{"formula": "a-SiO2 of ordinary density, built by bond switching, containing one interstitial Na atom", "case": "q = 0, average of the lowest-energy sites of the cells", "xc": "PBEsol on r²SCAN geometries", "remark": "not checked against measurements; the glass is a bond-switching model; charge or spin leaves the guest in some cells", "formation energy with μ_Na = E(bulk Na) [eV]": 0.65, "incorporation energy relative to an isolated Na atom [eV]": -0.50}